First-principles data

Compound & Case & Theory & Remark & Result \\
\hline
OH-covered amorphous SiO₂ (4.1 nm⁻²) & etch step (*O)3Si(OH) + HF(g) → (*O)3SiF + H2O(g) (HF replacing OH, with a neighbouring group of the surface as the proton's relay), at one SiO₄ unit with initial-state Si–O distances of 1.59, 1.61, 1.64 and 1.65 Å, lateral cell area 1.45 nm² & transition-state theory on ωB97M-V//r2SCAN+rVV10 with a CCSD(T) cluster correction & r2SCAN+rVV10 missed its lab check on barriers; one patch of a glass that a learned potential made; one site of one small amorphous model; the surface is metastable, as it has a lower form & log10(rate/s⁻¹) per free site, from the gas at 1 Torr and 250 °C 0.2; log10(rate/s⁻¹) per free site, from the gas at 1 Torr and 600 °C 0.9; log10 of the first-order rate constant in s⁻¹ for reaction of the adsorbed reactant at 25 °C -2.1; log10 of the first-order rate constant in s⁻¹ for reaction of the adsorbed reactant at 250 °C 3.7; log10 of the first-order rate constant in s⁻¹ for reaction of the adsorbed reactant at 600 °C 6.7 \\
clean Si(111)-(2×2) adatom reconstruction & reaction PH3(g) → PH2* + H* (dissociative adsorption; PH2 goes to the Si rest atom and H to the Si adatom) at an adatom and the nearest rest atom (bare Si and bare Si), 1.54 nm² slab cell & transition-state theory on RPBE//r2SCAN+rVV10 & r2SCAN+rVV10 missed its lab check on barriers; the path was followed in a higher electronic state & log10(rate/s⁻¹) per free site from the gas at 1 Torr, 400 °C 0.2; log10(rate/s⁻¹) per free site from the gas at 1 Torr, 600 °C 0.6; log10(rate/s⁻¹) per free site from the gas at 1 Torr, 800 °C 0.9; log10(rate/s⁻¹) per free site from the gas at 1 Torr, 1000 °C 1.1 \\